Computed values

Calculations on SbPO4 (Cmcm) with r²SCAN shifted to the HSE06 gap yield an absorption threshold for vertical transitions at α = 1 μm⁻¹ of 5.18 eV, a calculated absorption threshold measured from the band-gap energy of 0.16 eV, an absorption threshold for vertical transitions at α = 10 μm⁻¹ of 5.28 eV, an optical absorption coefficient for vertical transitions at a wavelength of 589 nm of 0.00 per μm and a theoretical maximum power conversion efficiency of a 0.5 μm thick solar cell from direct absorption of 0.0 %.

Calculations on TiAg2Na2S4 (I-42m) with r²SCAN+rVV10 shifted to the HSE06 gap yield an absorption threshold for vertical transitions at α = 1 μm⁻¹ of 3.01 eV, a calculated absorption threshold measured from the band-gap energy of 0.28 eV, an absorption threshold for vertical transitions at α = 10 μm⁻¹ of 3.45 eV, an optical absorption coefficient for vertical transitions at a wavelength of 589 nm of 0.00 per μm and a theoretical maximum power conversion efficiency of a 0.5 μm thick solar cell from direct absorption of 4.1 %.

With r²SCAN shifted to the HSE06 gap, we obtain for AgAlS2O8 (C2/m) an absorption threshold for vertical transitions at α = 1 μm⁻¹ of 6.84 eV, a calculated absorption threshold measured from the band-gap energy of 1.26 eV, an absorption threshold for vertical transitions at α = 10 μm⁻¹ of 8.49 eV, an optical absorption coefficient for vertical transitions at a wavelength of 589 nm of 0.00 per μm and a theoretical maximum power conversion efficiency of a 0.5 μm thick solar cell from direct absorption of 0.0 %.

Calculations on C22H29BO4 (P1) with r²SCAN+rVV10 shifted to the HSE06 gap yield an absorption threshold for vertical transitions at α = 1 μm⁻¹ of 4.05 eV, a calculated absorption threshold measured from the band-gap energy of 0.01 eV, an absorption threshold for vertical transitions at α = 10 μm⁻¹ of 4.07 eV, an optical absorption coefficient for vertical transitions at a wavelength of 589 nm of 0.00 per μm and a theoretical maximum power conversion efficiency of a 0.5 μm thick solar cell from direct absorption of 0.0 %.

Calculations on Pb3(SeO3)2Cl2 (C2/c) with r²SCAN shifted to the HSE06 gap yield an absorption threshold for vertical transitions at α = 1 μm⁻¹ of 4.22 eV, a calculated absorption threshold measured from the band-gap energy of 0.12 eV, an absorption threshold for vertical transitions at α = 10 μm⁻¹ of 4.78 eV, an optical absorption coefficient for vertical transitions at a wavelength of 589 nm of 0.00 per μm and a theoretical maximum power conversion efficiency of a 0.5 μm thick solar cell from direct absorption of 0.0 %.

Calculations on NH4FePO4·H2O (Pc) with r²SCAN+U+rVV10 shifted to the HSE06 gap yield an absorption threshold for vertical transitions at α = 1 μm⁻¹ of 4.25 eV, a calculated absorption threshold measured from the band-gap energy of 0.19 eV, an absorption threshold for vertical transitions at α = 10 μm⁻¹ of 7.30 eV, an optical absorption coefficient for vertical transitions at a wavelength of 589 nm of 0.00 per μm and a theoretical maximum power conversion efficiency of a 0.5 μm thick solar cell from direct absorption of 0.0 %.

With r²SCAN shifted to the HSE06 gap, we obtain for Tl2CeO2F2 (I4/mmm) an absorption threshold for vertical transitions at α = 1 μm⁻¹ of 4.02 eV, a calculated absorption threshold measured from the band-gap energy of 0.41 eV, an absorption threshold for vertical transitions at α = 10 μm⁻¹ of 4.21 eV, an optical absorption coefficient for vertical transitions at a wavelength of 589 nm of 0.00 per μm and a theoretical maximum power conversion efficiency of a 0.5 μm thick solar cell from direct absorption of 0.0 %.

Calculations on CrLaSeO6 (P-31c) with r²SCAN+U shifted to the HSE06 gap yield an absorption threshold for vertical transitions at α = 1 μm⁻¹ of 3.94 eV, a calculated absorption threshold measured from the band-gap energy of 0.07 eV, an absorption threshold for vertical transitions at α = 10 μm⁻¹ of 4.32 eV, an optical absorption coefficient for vertical transitions at a wavelength of 589 nm of 0.00 per μm and a theoretical maximum power conversion efficiency of a 0.5 μm thick solar cell from direct absorption of 0.1 %.